Pt–Cu–Pt(111); RPBE; minimum exchange energy with the second layer 0.39 eV; dissolution potential U_diss 1.34 V
Pt-covered Ru(0001) held at 300 °C under 100 Pa; our DFT code (PBE); minimum exchange energy with the second layer 0.61 eV; activation energy for O + H 0.67 eV; barrier for the reaction of OH with atomic hydrogen 0.28 eV
Cu/Pd/Ru(0001) at −0.2% strain, 190 °C; VASP (RPBE); minimum exchange energy with the second layer -0.22 eV; E_ads(CO) -0.529 eV; atop M–CO stretch frequency 380 1/cm; C–O stretching frequency of atop CO 2054 1/cm
Cu/Ir/Ru(0001) at −0.2% strain, 190 °C; RPBE; minimum exchange energy with the second layer 1.03 eV; E_ads(CO) -0.754 eV
Cu3Rh on Rh(111) with an applied strain of −2%; RPBE; minimum exchange energy with the second layer 0.33 eV; energy of adsorbed OH above the scaling-relation value -0.05 eV
Pd3Zn overlayer on Ag(111) (+1.5% strain, 110 °C); our DFT code (PBE); minimum exchange energy with the second layer -0.31 eV; atop M–CO stretch frequency 427 1/cm; C–O stretching frequency of atop CO 2050 1/cm
Pt3Ag overlayer on Re(0001) (−1.5% strain, 120 °C); our DFT code (PBE); minimum exchange energy with the second layer 0.83 eV; atop M–CO stretch frequency 448 1/cm; C–O stretching frequency of atop CO 2043 1/cm
copper (111) facet at a temperature of 250 °C, a pressure of 100 Pa and a strain of −1.5%; VASP (RPBE); minimum exchange energy with the second layer 0.00 eV; activation energy for O + H 1.03 eV; log10 t_clean (t_clean in seconds) -0.12
Ir(111) (T = 300 °C, p = 100 Pa); our DFT code (PBE); minimum exchange energy with the second layer 0.00 eV; activation energy for O + H 1.05 eV; barrier for the reaction of OH with atomic hydrogen 0.53 eV; log10 t_clean (t_clean in seconds) -3.60
Ni3Pd overlayer on Ni(111) (+2% strain, 220 °C); RPBE; minimum exchange energy with the second layer 0.56 eV; E_ads(CO) -1.34 eV
Pt–Ir–Pt(111); RPBE; minimum exchange energy with the second layer 0.45 eV; dissolution potential U_diss 1.39 V
osmium (0001) facet at a temperature of 230 °C, a pressure of 10000 Pa and a strain of +0.5%; RPBE; minimum exchange energy with the second layer 0.00 eV; activation energy for O + H 1.68 eV; barrier for the reaction of OH with atomic hydrogen 0.82 eV